{"compound": "Mg3Pt2AuGa3", "space_group": "No. 189", "method": "r2SCAN", "remark": "doubtful", "density of states within about 0.2 eV of the Fermi level [states/eV per atom]": 0.340}
{"compound": "La2Al3Si", "space_group": "No. 25", "method": "HSE06", "remark": "doubtful", "density of states within about 0.2 eV of the Fermi level [states/eV per atom]": 0.327}
{"compound": "MgCuLa", "space_group": "No. 189", "method": "r2SCAN", "density of states within about 0.2 eV of the Fermi level [states/eV per atom]": 0.723}
{"compound": "Nb3C", "space_group": "Immm", "method": "HSE06", "density of states within about 0.2 eV of the Fermi level [states/eV per atom]": 0.447, "mean Fermi velocity [10⁵ m/s]": 4.634}